With HSE06 on r2SCAN+rVV10 geometries, we obtain for polar orthorhombic (Pca21) HfO2 with Sn on 3.12% of the cation sites (stress-free, one quasi-random Hf31SnO64 cell, uniform polarization reversal with the polar and spacer layers swapping roles) (remark: not checked against measurements; may be too low, as this method's own top may lie elsewhere) an activation barrier for ferroelectric switching of 37.7 meV per formula unit.
With DFT-PBEsol, we obtain for polar orthorhombic (Pca21) ZrO2 with La on 6.25% of the cation sites and compensating vacancies on 1.56% of the O sites, with the dopants filling adjacent cation planes in turn, normal to the polar phase's b axis (stress-free, Zr30La2O63 cell, uniform polarization reversal with oxygen crossing the cation planes, through Pbcm) (remark: not checked against measurements) an activation barrier for ferroelectric switching of 134.6 meV per formula unit, a ΔE between final and initial polarization states, E_final − E_initial, with dopants kept on their original sites of -0.2 meV per formula unit and a spontaneous polarization P_s (half the switched charge along c) of 66.1 μC cm⁻².